Calculated properties

r2SCAN meta-GGA predicts that LaSiGeTaO8 (space group I-4m2) (remark: doubtful: it includes the strain energy of another functional's geometry) has a mixing energy relative to LaSi2TaO8 and LaGe2TaO8 in the I-4m2 structure of 14.52 meV atom⁻¹.